amorphous-phase In2O3, O atom (bonded to 4 In; 2.82 Å from the defect) at interstitial H (charge -1; as a hydroxyl; nearest metals In at 2.6 Å, In at 2.7 Å, In at 2.8 Å, In at 2.9 Å and In at 2.9 Å)
functional: HSE06 on r²SCAN geometries
remark: such values missed their lab check; a learned potential made the glass; it may ionize in a larger cell; metals trap two of the electrons, and in HSE06 such forms are almost never as stable as charge +1; includes a lasting rearrangement of the glass
oxygen-17 quadrupolar coupling C_Q: -1.76 MHz

MoO2Br2 adsorbed on Mo(321)
functional: rev-vdW-DF2
remark: this method missed its lab check on binding energies; some starts fell apart, so it may be short-lived
harmonic free energy of adsorption at 10 Pa and 200 °C: -5.04 eV
harmonic free energy of adsorption at 10 Pa and 300 °C: -4.75 eV
harmonic free energy of adsorption at 10 Pa and 400 °C: -4.46 eV

Pca2_1 HfO2:(La,Sc) with 6.25% La and 6.25% Sc on the cation sublattice and 3.12% charge-compensating V_O on the O sublattice, stress-free, Hf28La2Sc2O62 SQS supercell, one configuration
functional: r²SCAN
remark: not checked against measurements
a lattice parameter: 5.266 Å
b-axis lattice constant: 5.048 Å
cell length c: 5.111 Å

short-circuited SrRuO3/PbTiO3/SrRuO3 (001) capacitor with a tetragonal P4mm film and SrO-terminated electrodes, 17 cation layers, TiO2-terminated, -3% biaxial strain, cubic perovskite SrRuO3 strained to match the film, abrupt interfaces, single domain, layers numbered from the interface the polarization points away from
functional: r²SCAN+rVV10
remark: not checked against measurements
Bader charge averaged over the cations in cation plane 7: 2.28 e
Bader charge averaged over the cations in cation plane 8: 1.43 e
Bader charge averaged over the cations in cation plane 9: 2.28 e
Bader charge averaged over the cations in cation plane 10: 1.43 e
Bader charge averaged over the cations in cation plane 11: 2.28 e
Bader charge averaged over the cations in cation plane 12: 1.43 e

amorphous InGaZnO4 with a low mass density of 4.75 g cm⁻³, Zn atom (bonded to 4 O; 3.72 Å from the defect) at interstitial H (charge -1; as H on metal; nearest metals In at 1.9 Å, In at 1.9 Å, Ga at 3.2 Å, Ga at 3.2 Å and Zn at 3.3 Å)
functional: r²SCAN
remark: such values missed their lab check; a learned potential made the glass; usually not the lowest form at this charge; includes a lasting rearrangement of the glass
QCC C_Q for Zn-67: -26.8 MHz
electric field gradient asymmetry parameter: 0.65

an O vacancy in amorphous In-Ga-Zn oxide (In:Ga:Zn = 3:1:1), mean over 3 sites with 3 In + 1 Ga around the O site, Fermi level at the conduction band minimum, against ½O2
functional: HSE06
remark: a learned potential made the glass; not checked against measurements; some of its traps are shallow in r2SCAN, and may ionise in a larger cell
charged-state formation energy (q = 0): 3.72 eV

TiN (100), bare, reaction [C2H5O]* + Ru(PhEt)(Et-chd) → [C2H5O]Ru(PhEt)* + Et-chd (Ru(PhEt)(Et-chd) = (1-ethyl-1,4-cyclohexadiene)(ethylbenzene)ruthenium) at a full inhibitor layer of ethanol (bound by EtOH → C2H5O* + ½ H2; 6.7 per nm²), 1.78 nm² surface unit cell, gas-phase pressure of 10 Pa
functional: transition-state theory on rev-vdW-DF2//r²SCAN+rVV10
remark: not checked against measurements; from a constrained structure, not a true saddle; its electronic state is in doubt; the final products' energy is unknown; with estimated vibrations
log₁₀ of the net reaction rate per surface site (s⁻¹) at 150 °C, side reactions ignored: -68.6
log₁₀ of the net reaction rate per surface site (s⁻¹) at 250 °C, side reactions ignored: -55.8
log₁₀ of the net reaction rate per surface site (s⁻¹) at 350 °C, side reactions ignored: -47.0

transition state for the gas-phase silylation reaction VOCl3 + Si2H6 → VO(SiH3)Cl2 + SiH3Cl, on the singlet potential energy surface
functional: ωB97X-D3(BJ)
r_V–Cl (breaking bond): 2.42 Å
Mayer bond order of the scissile vanadium–chlorine bond: 0.58
breaking Si-Si bond distance: 2.60 Å
Si-Si Mayer bond order (breaking bond): 0.38
r_V–Si (forming bond): 2.59 Å
Mayer bond order of the incipient V···Si bond: 0.68